DFT results

With r2SCAN+U, we obtain for CeMoBO6 [P2_1/c] a density of 4.98 g/cm³.

With DFT-r2SCAN, we obtain for ZnRhF6 [P-31c] a density of 4.87 g/cm³.

With DFT-r2SCAN, we obtain for Ag2AlF5 [Cmcm] a density of 5.47 g/cm³.

With r2SCAN+rVV10, we obtain for FeGeAsO [P4/nmm] (remark: elastically unstable) a density of 4.84 g/cm³.

With DFT-r2SCAN, we obtain for BiRuSbO6 [P-31c] a density of 7.36 g/cm³.

With DFT-r2SCAN, we obtain for Eu2SiO4 (europium orthosilicate) [Pnma] a density of 6.84 g/cm³. Experimentally, Eu2SiO4 (monoclinic, P21/c) has a density of 6.67 g/cm³ (single crystal, 293 K).

With DFT-r2SCAN, we obtain for UNi2In [Fm-3m] a density of 11.4 g/cm³.

With DFT-r2SCAN, we obtain for CrFe2AlB4 [Pmmm] a density of 5.69 g/cm³.

Calculations on Y3Ir [Cmcm] with DFT-r2SCAN yield a density of 6.98 g/cm³.

With r2SCAN+rVV10, we obtain for Ba2Ag4Bi3Sb [P-4m2] a density of 8.53 g/cm³.

With DFT-r2SCAN, we obtain for Sc3IrAu2 [P4/mmm] (remark: elastically unstable) a density of 10.8 g/cm³.

Calculations on Mg5Pd4Cu [P4/mmm] with DFT-r2SCAN (remark: elastically unstable) yield a density of 6.50 g/cm³.